DFT results

| crystal | symmetry | case | method | remark | formation energy E_f [eV] |
|---|---|---|---|---|---|
| Ca₂Ru₂O₇ | Imma | neutral native Ca interstitial (Caᵢ), 44-atom cell, from the pure elements | DFT-PBEsol | doubtful | -2.82 |
| InGa₄P₄As | R3m | neutral P-on-Ga antisite defect (P(Ga)) (site 4 of 4), 30-atom cell, from the pure elements | AM05 | doubtful: it includes the strain energy of another functional's geometry | 2.62 |
| Mg₂Ga | R32 | neutral Mg vacancy defect (Vac(Mg)) (next to 4 Ga and 8 Mg), 24-atom cell, Ga-rich | PET-OMAD-S (machine-learned potential) | - | 0.55 |
| Sc₆PtTe₂ | P31m | neutral Pt-on-Sc antisite defect (Pt(Sc)) (11-fold site), 27-atom cell, from the pure elements | hybrid DFT (HSE06) | doubtful: it includes the strain energy of another functional's geometry | -0.52 |
| Zr₂TiPdTe₈ | - | neutral Ti-on-Zr antisite defect (Ti(Zr)) (site 1 of 2) in a sheet, 36-atom cell, from the pure elements | DFT (LDA) | doubtful: it includes the strain energy of another functional's geometry | 0.79 |
| Mg₂HgZnTe₄ | Pm | neutral native Mg interstitial (Mgᵢ), 32-atom cell, from the pure elements | PET-MAD-S 1.6 (machine-learned potential) | - | -0.35 |
| MgZn₃S₂Te₂ | Pm | neutral Mg-on-Zn antisite defect (Mg(Zn)) (site 1 of 3), 32-atom cell, from the pure elements | DFT-PBEsol | - | -0.86 |
| HfRhPdSn | F4̄3m | neutral Sn vacancy defect (Vac(Sn)), 32-atom cell, from the pure elements | hybrid DFT (HSE06) | doubtful: it includes the strain energy of another functional's geometry | 2.40 |